First-principles data

Within GGA-PBEsol, Zn$_{3}$PI$_{3}$ (space group Pm, #6) (ε_[100] = -1.2%, uniaxial) (remark: without LO-TO splitting) is found to have a highest zone-center phonon of 384 cm-1. ZnIn2Se4 (space group P-42m) (-2% biaxial strain in the (001) plane) was studied in GGA-PBEsol, where its energy relative to the unstrained cell equals 3.510 meV/atom and its mean in-plane stress, positive in tension equals -1.092 GPa. Within DFT-LDA, GaAl$_{2}$B$_{2}$N$_{5}$ (space group Imm2, #44) is found to have a volume of 8.4 Å³/atom. Y4Te3S4 (space group C2/m) was studied in PET-MAD-S 1.6 (machine-learned potential), where its bulk modulus equals 53 GPa.